Na2ScBiSb (P4/nmm), +0.8% biaxial strain in the (001) plane | DFT (PBEsol) | strain normal to the (001) plane: -0.478 %